DFT results

KRb5Au2Br4 in #12
functional: r2SCAN
bulk modulus B0: 13 GPa

Cr2TaMoC4 in #25, Pmm2 order with 22% unlike pairs
functional: PBEsol
atomic volume: 9 Å3/atom

SrCoInO6 in #163
functional: r2SCAN
remark: doubtful: two programs disagree under PBEsol
formation enthalpy: -1.3 eV/atom

YScIn2N4 in I-4m2, on the lattice of YScGa2N4
functional: r2SCAN
hole eff. mass (directional harmonic avg.): 0.787 mₑ
median optical transition energy: 6.358 eV

NbPtSe2Te2 in #164
functional: HSE06
electronic DOS in a window of about ±0.2 eV centered on the Fermi energy: 0.333 states/eV per atom

K5H4Cl in #166
functional: WC
median optical transition energy: 6.908 eV

Pb2CdS3 in #139, +0.5% biaxial strain in the (110) plane
functional: SevenNet-0 (machine-learned potential)
atomic volume: 26 Å3/atom

In8As3Sb5 in #21, -2.4% uniaxial strain along [100]
functional: HSE06
calculated band gap Eg: 0.0 eV